DFT results

Calculations on tetragonal TaTi2C3 (space group P4/nmm, No. 129) with LDA (remark: doubtful: it includes the strain energy of another functional's geometry) yield a heat of formation of -0.9 eV/atom.